First-principles data

Task: estimate the r2SCAN+rVV10 result for Cs3As2Cl9 (P-3m1) (calculated at 300 K).
Answer: median free path (heat carriers) 7.1 nm, median speed (heat carriers) 1.5 km/s and median lifetime (heat carriers) 4.6 ps

Task: estimate the r2SCAN result for BaSiO3 (R-3m).
Answer: highest phonon frequency 813 cm-1, highest longitudinal phonon frequency at gamma 813 cm-1, mean phonon frequency 395 cm-1, Debye temperature of the mean phonon frequency 758 K, widest phonon gap 0 cm-1 and zero point energy 73.5 meV/atom